DFT results

tetragonal CdPb4S3Se2 (No. 139) was studied in DFT-HSE06, where its theoretical bandgap energy equals 1.32 eV. Within HSE06+D3, C12H8AgN5O3 (C2) (at 3 GPa) is found to have a theoretical bandgap energy of 3.05 eV.